When a neutral platinum interstitial in ScPt₅Si (P4/mmm) (28-atom simulation cell) is calculated with DFT-r2SCAN, the largest displacement of a host atom is 0.145 Å.